Computed values

At the DFT-PBEsol level, a neutral Au-on-Ru antisite (Au<sub>Ru</sub>) in RuAuZn<sub>2</sub> [P4/mmm] (32-atom host supercell, chemical potentials taken from the elemental phases) shows a formation energy of -0.25 eV.
At the MACE-MPA-0+D3(BJ) (machine-learned potential) level, a neutral Ag vacancy (V<sub>Ag</sub>) (site 1 of 2) in BaAg<sub>2</sub>GeSSe<sub>3</sub> [P1] (32-atom host supercell, chemical potentials taken from the elemental phases) shows a formation energy of 0.07 eV.
According to DFT-PBEsol, a neutral Ta-on-Pt antisite (Ta<sub>Pt</sub>) (next to 8 Pt and 4 V) in TaVPt<sub>6</sub> [P4/mmm] (32-atom host supercell, chemical potentials taken from the elemental phases) has a formation energy of -0.09 eV.
At the DFT-HSE06 level, a neutral Sn interstitial in LaSnSe [I4/mmm] (30-atom cell, from the pure elements) (remark: doubtful: it includes the strain energy of another functional's geometry) shows a formation energy of 0.08 eV.
At the DFT-HSE06 level, a neutral Rb vacancy (V<sub>Rb</sub>) in CsCl-type RbH (Rb-rich case, periodic cell with 32 atoms) (remark: doubtful: it includes the strain energy of another functional's geometry) shows a formation energy of 2.39 eV.
According to DFT-r2SCAN, a neutral Lu-on-Rh antisite (Lu<sub>Rh</sub>) in C15 LuRh<sub>2</sub> (Lu-rich case, periodic cell with 24 atoms) has a formation energy of 0.15 eV.
At the DFT-HSE06 level, a neutral In vacancy (site 4 of 4) in In4S3Se3 [Cm] (30-atom cell, from the pure elements) shows a formation energy of 3.85 eV.
At the DFT-HSE06 level, a neutral Al vacancy (next to 4 Ag and 6 Al) in YAg5Al7 [C2] (26-atom cell, from the pure elements) (remark: doubtful: it includes the strain energy of another functional's geometry) shows a formation energy of 0.57 eV.
According to DFT-PBEsol, a neutral Ag vacancy (V<sub>Ag</sub>) (site 3 of 4) in Ag<sub>9</sub>Al<sub>2</sub>Sn [P4/mmm] (24-atom host supercell, chemical potentials taken from the elemental phases) has a formation energy of 0.95 eV.
According to MACE-MPA-0 (machine-learned potential), a neutral Hg vacancy in Na2HgSe2 [I4/mmm] (25-atom cell, from the pure elements) has a formation energy of 1.92 eV.
At the DFT-PBEsol level, a neutral As vacancy (V<sub>As</sub>) (5-fold site) in NpAs<sub>2</sub> [P4/nmm] (As-rich case, periodic cell with 24 atoms) shows a formation energy of 2.41 eV.
At the r2SCAN+rVV10 level, a neutral Mo-on-Se antisite (Mo<sub>Se</sub>) (site 4 of 4) in Mo<sub>4</sub>SSe<sub>4</sub>Te<sub>3</sub> [Cm] (24-atom host supercell, chemical potentials taken from the elemental phases) shows a formation energy of 4.98 eV.
According to DFT (LDA), a neutral Sn vacancy (V<sub>Sn</sub>) in SnSi<sub>5</sub>CGe<sub>5</sub> [Pmm2] (48-atom host supercell, chemical potentials taken from the elemental phases) (remark: doubtful: it includes the strain energy of another functional's geometry) has a formation energy of 0.27 eV.
At the DFT (LDA) level, neutral O in an interstitial position (O<sub>i</sub>) in Ga<sub>6</sub>N<sub>2</sub>PAs<sub>3</sub> [P1] (24-atom host supercell, chemical potentials taken from the elemental phases) (remark: doubtful: it includes the strain energy of another functional's geometry) shows a formation energy of -2.02 eV.
According to DFT-r2SCAN, a neutral Hf-on-Nb antisite (Hf<sub>Nb</sub>) (site 1 of 3) in HfNb<sub>3</sub>WC<sub>5</sub> [R3m] (40-atom host supercell, chemical potentials taken from the elemental phases) has a formation energy of -1.20 eV.
At the DFT-HSE06 level, a neutral H interstitial in V2ReMoS8 [Pmm2] (24-atom cell, from the pure elements) (remark: doubtful: it includes the strain energy of another functional's geometry) shows a formation energy of -0.10 eV.
According to PET-OMat-S (machine-learned potential), a neutral S-on-Ti antisite in InMnTiS3 [Cmcm] (36-atom cell, from the pure elements) (remark: not the ground state) has a formation energy of 5.14 eV.
At the DFT-PBEsol level, a neutral Ni vacancy in Pd4Ni [R-3m] (35-atom cell, Pd-rich) shows a formation energy of 1.39 eV.
At the PET-OMat-S (machine-learned potential) level, a neutral Li vacancy in LiCuAl2Se4 [I-42m] (32-atom cell, from the pure elements) shows a formation energy of 2.13 eV.
At the DFT-HSE06 level, a neutral Zr vacancy (V<sub>Zr</sub>) in ScZrCoSi<sub>2</sub> [C2/m] (30-atom host supercell, chemical potentials taken from the elemental phases) (remark: doubtful: it includes the strain energy of another functional's geometry) shows a formation energy of 4.38 eV.
According to SG4, a neutral Si-on-Sn antisite (Si<sub>Sn</sub>) (site 1 of 7) in Sn<sub>7</sub>SiGe<sub>8</sub> [P1] (32-atom host supercell, chemical potentials taken from the elemental phases) (remark: doubtful: it includes the strain energy of another functional's geometry) has a formation energy of 0.42 eV.
According to DFT-r2SCAN, a neutral Al self-interstitial (Al<sub>i</sub>) in CoAl<sub>2</sub> [P4/mmm] (Al-rich case, periodic cell with 24 atoms) has a formation energy of 1.25 eV.
According to r2SCAN+SOC, a neutral Rh vacancy (V<sub>Rh</sub>) in Ba<sub>8</sub>Rh<sub>3</sub>Ag [R-3m] (24-atom host supercell, chemical potentials taken from the elemental phases) (remark: doubtful: it includes the strain energy of another functional's geometry) has a formation energy of 0.30 eV.
At the PET-OMAD-S (machine-learned potential) level, a neutral Ga vacancy (next to 8 Ga, 2 Hf and 2 Zr) in HfZrGa6 [P4/mmm] (32-atom cell, from the pure elements) shows a formation energy of 0.39 eV.